In experiments on Sb (R-3m), the bulk modulus is 42 GPa (trigonal). At the r2SCAN+rVV10 level, rhombohedral antimony shows a bulk modulus K of 39 GPa.